We ran PBEsol on r2SCAN geometries on an interstitial La in organosilicate glass (SiCOH) with CH₂ making up a quarter of the inter-silicon bridges (charge q = +3, EF − E_VBM = Eg/2, mean of the per-cell minimum-energy sites) (remark: not checked against measurements; the glass is a bond-switching model) and found that its solution energy relative to bulk La is 2.09 eV and its solution energy relative to a free La atom is -2.65 eV.
When gaseous V(NEtMe)4⁺ (singlet, cation of: tetrakis(ethylmethylamido)vanadium) is calculated with ωB97X-D3(BJ), the V–N distance (center to ligand) is 1.792 Å, the θ_min(N–V–N) is 108 degrees and the maximum N–V–N valence angle is 112 degrees.
We ran HSE06 hybrid DFT on the point defect Ge_{Si} in beta-trisilicon tetranitride (spin-polarized, total moment 1 μB at charge state -1 and 0 μB at charge state -2) (remark: one charge is never the lowest (negative U); it has rearranged away from the named sites) and found that its (2-/-) thermodynamic transition level above the valence band edge is 3.83 eV and its (2-/-) thermodynamic transition level below the conduction band edge is 1.94 eV.
We ran ωB97X-D3(BJ) on gaseous SiMeBr2⁻ (singlet, anion of: dibromo(methyl)silicon) and found that its distance between Si and C is 1.921 Å, its Si–Br distance (center to ligand) is 2.391 Å, its angle Br-Si-Br is 99 degrees and its bromine–silicon–carbon angle is 95 degrees.